{"formula": "CH3I adsorbed on bare Cu(111)", "case": "coverage 1.14 per nm², intact", "xc": "RPBE", "minimum I-Cu distance between adsorbate I and surface Cu [Å]": 2.88}